DFT results

When ReWCr10 (P-1) (biaxially strained by +3% in the (001) plane, cell otherwise fixed) is calculated with GGA-PBEsol, the N(E) within ~0.4 eV of EF is 0.952 states/eV per atom, the elastic strain energy is 41.87 meV/atom and the average in-plane stress (σxx + σyy)/2 (tensile > 0) is 17.47 GPa.
We ran rVV10 on C2H12Ga2N2 (P21/c) (at 8 GPa) and found that its theoretical lowest direct band-gap energy E_dir is 4.303 eV.
When LuZn4 (I4/mmm) is calculated with PET-OMAD-S (machine-learned potential), the incompressibility is 82 GPa.
When PbBiAsSe5 (P-1) is calculated with r2SCAN meta-GGA, the theoretical lowest direct band-gap energy E_dir is 1.125 eV.
When MgPd5Sn (P4/mmm) is calculated with r2SCAN meta-GGA, the density is 9.453 g cm⁻³, the mean nearest-neighbour (NN) spacing is 2.704 Å, the cell parameter a is 3.990 Å, the c-axis lattice parameter is 7.450 Å and the mean first-shell distance at the Pd site is 2.784 Å.
When Yb2PdPtSb2 (P-4m2) is calculated with r2SCAN meta-GGA, the incompressibility is 89 GPa.
When La2Rh3Hg (R-3m) is calculated with HSE06 hybrid DFT, the N(E) within ~0.2 eV of EF is 0.512 states/eV per atom, the shear modulus (VRH average) is 35.50 GPa, the polycrystalline Young's modulus (Hill) is 96.44 GPa, the second-order elastic constant C11 is 158.1 GPa, the second-order elastic constant C12 is 55.14 GPa and the second-order elastic constant C13 is 107.0 GPa.
We ran PET-OMat-S (machine-learned potential) on AuO (P21/c) and found that its average volume per atom is 15.4 Å^3/atom.